Simulation summary

We ran r2SCAN on a gallium substitutional on indium in ordered In<sub>0.4</sub>Al<sub>0.6</sub>Sb [Cm] (1 in 6) and found that its lattice constant a is 7.707 Å, its lattice constant b is 22.27 Å, its lattice constant c is 4.449 Å, its mean distance from the doped site to its 4 nearest neighbours is 2.671 Å and its change in volume per atom is -1.284 %.
We ran HSE06 on ordered InP<sub>0.5</sub>Sb<sub>0.5</sub> [Cm] and found that its lattice constant a is 14.55 Å, its lattice constant b is 4.396 Å, its lattice constant c is 7.627 Å, its density is 5.288 g/cm³, its mean distance to the nearest neighbour is 2.627 Å and its β of the conventional cell is 100.1 °.